Simulation summary

| Crystal | Space group | System | Functional | Remark | Result |
|---|---|---|---|---|---|
| C6H6N2O2Te | P-1 | at 1 GPa | HSE06+D3(BJ) | - | electron effective mass m* 2.07 m_e |
| orthorhombic Mo3Pt5 | Pmm2, orthorhombic | - | GGA-PBEsol | - | formation energy per atom -0.25 eV atom⁻¹ |
| orthorhombic CuAg4 | Immm, orthorhombic | - | r2SCAN meta-GGA | - | formation energy per atom 0.07 eV atom⁻¹ |
| Ba2TlNbO6 | C2/m | - | revTPSS | - | calculated lowest direct band-gap energy E_dir 2.579 eV |
| C10H6Br2AuI4N2 | P-1 | - | PBEsol+D3(BJ) | doubtful: it includes the strain energy of another functional's geometry | formation energy per atom -0.01 eV atom⁻¹ |
| Sr2CuMn3P4 | P-4m2 | - | GGA-PBEsol | - | density of states within about 0.2 eV of the Fermi energy 0.919 states/eV per atom; spin polarisation in the vicinity of the Fermi level -62.05 %; highest spin magnetic moment among all atomic sites 3.161 μB |
| rhombohedral CaS2C2O6H6 | R-3, rhombohedral | - | HSE06+D3(BJ) | - | calculated lowest direct band-gap energy E_dir 6.715 eV |
| HgGeTe | C2/m | - | AM05 | - | calculated electronic band gap 0.00 eV |
| rock-salt InN | - | - | LDA (VWN) | - | density of states within about 0.2 eV of the Fermi energy 0.030 states/eV per atom |
| trigonal CaInVF6 | P312, trigonal | - | LDA+U | - | total magnetic moment per atom 0.22 μB per atom |
| triclinic FeCoB2 | P1, triclinic | - | PET-OMat-S (machine-learned potential) | - | transverse sound velocity v_t of the polycrystalline aggregate 4.262 km/s; θ_D from elastic constants 712.6 K |
| monoclinic LiHf3O6 | Cm, monoclinic | - | MACE-MPA-0 (machine-learned potential) | - | G_Hill 56.48 GPa; E_Hill 151.3 GPa; isotropic Poisson ratio (VRH) 0.340; v_L (polycrystal) 5.227 km/s; transverse sound velocity v_t of the polycrystalline aggregate 2.575 km/s; θ_D from elastic constants 371.4 K |